First-principles data

When a neutral Ag-on-Y antisite (AgY) in AgYMg [P31m] (supercell of 27 atoms) is calculated with LDA, the density of states N(E) averaged over approximately EF ± 0.4 eV is 0.806 states/eV per atom.
When a neutral O vacancy (site 8 of 8) in NbWTi2O8 [Cm] (36-atom cell) is calculated with r2SCAN, the density of states N(E) averaged over approximately EF ± 0.4 eV is 0.244 states/eV per atom.
We ran PBE on OsO2 [P42/mnm] and found that its density of states N(E) averaged over approximately EF ± 0.4 eV is 0.544 states/eV per atom.
When a substitutional Cl impurity at the O site (Cl_O) (next to 1 Ti and 2 V) in VTiO4 [Pmn21] (Cl doping level: 6.25%) is calculated with LDA, the density of states N(E) averaged over approximately EF ± 0.4 eV is 0.347 states/eV per atom, the spin polarisation near the Fermi level is 39.87 %, the net μ_spin per cell is 2.873 μ_B and the maximum site-projected spin moment is 1.103 μ_B.